DFT results

Compound & Space group & Functional & Remark & Magnetization M [μB/atom] \\
\hline
Ni2Sr2KO6 & C2/c, no. 15 & r2SCAN+U & - & 0.00 \\
Al2Sn3N4 & P3m1 & r2SCAN+rVV10 & the magnetic order is undecided & 0.00 \\
PtBiO4 & R-3, no. 148 & r2SCAN+rVV10 & the magnetic order is undecided & 0.01 \\
Ni2CoTiSb4 & P3m1, no. 156 & r2SCAN+rVV10 & - & 0.01 \\
SnInAs & P-3m1, no. 164 & r2SCAN+rVV10 & - & 0.00 \\
Ti4CN3 & R-3m, no. 166 & r2SCAN & - & 0.00 \\
Pb2PoS & P-3m1, no. 164 & r2SCAN & - & 0.00 \\
FeNdTe3 & P4/nmm, no. 129 & r2SCAN+rVV10 & 4f moments left out & 0.00 \\
Os2ZnO6 & P42/mnm, no. 136 & r2SCAN & - & 0.00 \\
CrTi2N3 & Immm & PBEsol & - & 0.30 \\
Ag2CuHf & P4/nmm, no. 129 & r2SCAN & the magnetic order is undecided & 0.13 \\
ZrO4C & P21/c, no. 14 & r2SCAN & - & 0.00 \\
Al2MoTe4 & P-1 & r2SCAN+rVV10 & - & 0.00 \\
Mg8Fe2O11 & P-3m1 & r2SCAN & - & 0.00 \\
Sn2Mn2O5 & P21/c, no. 14 & r2SCAN+U+rVV10 & - & 0.00 \\
FeCuLi2O4 & I-4m2, no. 119 & r2SCAN+U & - & 0.00 \\
CrGe3 & Pmma, no. 51 & r2SCAN & the magnetic order is undecided & 0.00 \\
Ba2PF & Pnma, no. 62 & r2SCAN & - & 0.00 \\
MoScN2 & R-3, no. 148 & r2SCAN & - & 0.00 \\
MoVS4F & P1, no. 1 & r2SCAN+rVV10 & the magnetic order is undecided & 0.14 \\
Co2LaAs3 & I4/mmm, no. 139 & r2SCAN+rVV10 & the magnetic order is undecided & 0.00 \\
Cr3CoNiSiC & F-43m & r2SCAN & the magnetic order is undecided & 0.08 \\
Li2Co2Rh2Ga5 & Cmcm & PBEsol & the magnetic order is undecided & 0.23 \\
HfSiO4 & I41/amd & PBE0 & - & 0.00 \\